crystal & case & theory & remark & log10 of the prefactor of the reaction from the adsorbed state in s⁻¹ at 250 °C & log10 of the forward rate constant from the adsorbed state (s⁻¹) at 250 °C \\
\hline
methylated amorphous SiO2 (a model of SiOCH), with 2.8 Si-CH3 and 1.4 OH per nm² & reaction Ru(tmm)(CO)3 → Ru(tmm)(CO)2* + CO (Ru(tmm)(CO)3 = tricarbonyl(trimethylenemethane)ruthenium) at a full inhibitor layer of octylphosphonic acid (bound by OctPO3H2 + OH* → PC8H18O3* + H2O; 0.7 per nm²), 1.45 nm² cell, gas at 10 Pa & transition-state theory on r²SCAN+rVV10 & not checked against measurements; a spectator ligand has slipped on or left its metal; from a constrained structure, not a true saddle; one patch of a glass that a learned potential made; the constraint may raise the top; the slab may have a lower form; the true top may be higher; with estimated vibrations & 13.1 & -10.0 \\
bare (0001) face of ruthenium & reaction Hf(NEtMe)4 → Hf(NEtMe)3* + NEtMe* (Hf(NEtMe)4 = tetrakis(ethylmethylamido)hafnium) at a full inhibitor layer of ethanol (bound by EtOH → C2H5O* + ½ H2; 5.7 per nm²), less one molecule per cell,, cell footprint 1.57 nm², gas pressure set to 10 Pa & transition-state theory on r²SCAN+rVV10 & not checked against measurements; from a constrained structure, not a true saddle; the inhibitors move aside, over an unknown barrier; with estimated vibrations & 9.7 & 2.1 \\